- ordered ZrMo0.5W0.5Se4 in Pm, 1 + 1 superlattice: r2SCAN+D3(BJ) crystal density 6.736 g/cm^3, ⟨d_NN⟩ 2.574 Å, a-axis length 6.091 Å, b-axis length 3.463 Å, lattice parameter c 12.98 Å, lattice angle β of the conventional cell 99.98 °
- MoNi in Pmma: r2SCAN crystal density 9.980 g/cm^3, ⟨d_NN⟩ 2.583 Å, a-axis length 4.246 Å, b-axis length 2.607 Å, lattice parameter c 4.649 Å, avg. distance from Ni to its 12 NNs 2.623 Å
- Sr2CeZrN4 in P2/c, 2 + 2 superlattice: HSE06 crystal density 6.141 g/cm^3, ⟨d_NN⟩ 2.361 Å, a-axis length 6.268 Å, b-axis length 6.981 Å, lattice parameter c 6.039 Å, lattice angle β of the conventional cell 108.8 °
- InAlNAs in P3m1: r2SCAN crystal density 5.095 g/cm^3, ⟨d_NN⟩ 2.099 Å, a-axis length 3.769 Å, lattice parameter c 6.112 Å, mean nearest-neighbour distance of Al 1.869 Å
- Cs2AuCuTe2 in C2/m: HSE06 crystal density 4.797 g/cm^3, ⟨d_NN⟩ 2.979 Å, a-axis length 16.75 Å, b-axis length 5.787 Å, lattice parameter c 5.583 Å, lattice angle β of the conventional cell 90.35 °
- HfZrTi2Te8 in P21/m, 2 + 2 superlattice: r2SCAN+D3(BJ) crystal density 6.663 g/cm^3, ⟨d_NN⟩ 2.804 Å, a-axis length 6.724 Å, b-axis length 3.884 Å, lattice parameter c 26.45 Å, lattice angle β of the conventional cell 90.17 °
- Nb2Al3Pt3 in Pmmm, 1 + 1 superlattice: r2SCAN crystal density 11.33 g/cm^3, ⟨d_NN⟩ 2.708 Å, a-axis length 3.802 Å, b-axis length 4.200 Å, lattice parameter c 7.818 Å, avg. distance from Al to its 12 NNs 2.813 Å
- InAlSb2 in P63mc: r2SCAN crystal density 5.303 g/cm^3, ⟨d_NN⟩ 2.720 Å, a-axis length 4.380 Å, lattice parameter c 14.53 Å, avg. distance from In to its 6 NNs 3.134 Å
- TaNbV2Cr2 in Imm2, 1 + 1 superlattice: r2SCAN crystal density 9.260 g/cm^3, ⟨d_NN⟩ 2.603 Å, a-axis length 4.902 Å, b-axis length 5.027 Å, lattice parameter c 6.981 Å, avg. distance from Cr to its 6 NNs 2.467 Å
- ordered TaAs0.5P0.5 in Pmm2, 2 + 2 superlattice: r2SCAN crystal density 11.71 g/cm^3, ⟨d_NN⟩ 2.558 Å, a-axis length 3.379 Å, b-axis length 3.383 Å, lattice parameter c 11.60 Å, avg. distance from P to its 6 NNs 2.550 Å
- CrFeCoRu in I-4m2, 3 + 3 superlattice: PBEsol (remark: doubtful) crystal density 9.855 g/cm^3, ⟨d_NN⟩ 2.501 Å, a-axis length 3.580 Å, lattice parameter c 21.13 Å, avg. distance from Fe to its 12 NNs 2.522 Å, avg. distance from Co to its 12 NNs 2.513 Å
- ordered InSe0.5S0.5 in P4/mmm, 3 + 3 superlattice: r2SCAN crystal density 5.931 g/cm^3, ⟨d_NN⟩ 2.819 Å, a-axis length 4.069 Å, lattice parameter c 17.28 Å, avg. distance from Se to its 6 NNs 2.908 Å, avg. distance from S to its 6 NNs 2.849 Å
- ordered BaZn0.5Hg0.5O2 in P21/m, 2 + 2 superlattice: r2SCAN crystal density 5.444 g/cm^3, ⟨d_NN⟩ 2.070 Å, a-axis length 7.858 Å, b-axis length 4.114 Å, lattice parameter c 11.43 Å, lattice angle β of the conventional cell 93.26 °
- TiIrRh in P2/c, 2 + 2 superlattice: r2SCAN crystal density 13.18 g/cm^3, ⟨d_NN⟩ 2.653 Å, a-axis length 5.387 Å, b-axis length 7.762 Å, lattice parameter c 8.554 Å, lattice angle β of the conventional cell 104.8 °
- BaSrCaMg in Pmm2, 3 + 3 superlattice: PBEsol crystal density 2.818 g/cm^3, ⟨d_NN⟩ 3.642 Å, a-axis length 4.261 Å, b-axis length 12.60 Å, lattice parameter c 9.525 Å, avg. distance from Ca to its 13 NNs 4.028 Å
- ordered YTa0.5Nb0.5O4 in I-4, 1 + 1 superlattice: r2SCAN crystal density 6.486 g/cm^3, ⟨d_NN⟩ 1.955 Å, a-axis length 5.201 Å, lattice parameter c 10.97 Å, avg. distance from Nb to its 4 NNs 1.875 Å, avg. distance from Ta to its 4 NNs 1.882 Å
- Cd4Ag in I4/m: r2SCAN crystal density 9.092 g/cm^3, ⟨d_NN⟩ 3.033 Å, avg. distance from Cd to its 12 NNs 3.068 Å
- VRu2Zn in Fm-3m: r2SCAN crystal density 9.939 g/cm^3, ⟨d_NN⟩ 2.585 Å, a-axis length 5.970 Å, avg. distance from Zn to its 8 NNs 2.585 Å
- ScInNb2O8 in P21, 2 + 2 superlattice: HSE06 crystal density 5.531 g/cm^3, ⟨d_NN⟩ 1.972 Å, a-axis length 5.786 Å, b-axis length 4.755 Å, lattice parameter c 10.34 Å, lattice angle β of the conventional cell 90.04 °
- SrHgBi in P63mc: PBEsol crystal density 8.983 g/cm^3, ⟨d_NN⟩ 3.178 Å, a-axis length 5.227 Å, lattice parameter c 7.768 Å, avg. distance from Hg to its 3 NNs 3.042 Å
- LaDyCo4B2C2 in Amm2, 1 + 1 superlattice: PBEsol (remark: not the ground state) crystal density 8.218 g/cm^3, ⟨d_NN⟩ 2.123 Å, a-axis length 4.840 Å, b-axis length 4.840 Å, lattice parameter c 10.05 Å, avg. distance from Dy to its 22 NNs 3.092 Å
- TaRhCuPt3 in R3m: r2SCAN crystal density 16.96 g/cm^3, ⟨d_NN⟩ 2.500 Å, a-axis length 5.234 Å, lattice parameter c 11.54 Å, avg. distance from Pt to its 6 NNs 2.560 Å
- ZrMnCoPb in F-43m: r2SCAN (remark: not the ground state; doubtful: the cells may be in different spin or electronic states, so their differences needn't come from the stated change) crystal density 9.905 g/cm^3, ⟨d_NN⟩ 2.821 Å
- TaSeS in R3m, 1 + 1 superlattice: r2SCAN+D3(BJ) crystal density 7.685 g/cm^3, ⟨d_NN⟩ 2.508 Å, a-axis length 3.422 Å, lattice parameter c 18.66 Å, avg. distance from Se to its 3 NNs 2.590 Å, avg. distance from S to its 3 NNs 2.467 Å